DFT results

Q: What does GGA-PBEsol give for TaW in P4/nmm?
A: The volume is 17 Å³/atom.

Q: What does HSE give for As1 Na1 O6 Ti2 in No. 12?
A: The volume is 13 Å³/atom.

Task: estimate the GGA-PBEsol result for Ca1 F6 K1 Sc1 in No. 174.
Answer: volume 12 Å³/atom

Task: estimate the r²SCAN result for Si1 Sn1 in No. 186.
Answer: volume 27 Å³/atom

Q: What does r²SCAN give for Au1 Mg1 Sc2 in No. 123?
A: The volume is 21 Å³/atom.

Task: estimate the PET-MAD-S 1.6 (machine-learned potential) result for Be1 Cd1 S1 Se1 in No. 156.
Answer: volume 21 Å³/atom

Q: What does r²SCAN give for CsSrBr3 in Pnma?
A: The volume is 39 Å³/atom.

Task: estimate the PET-MAD-S 1.6 (machine-learned potential) result for Mg5In in R32.
Answer: volume 23 Å³/atom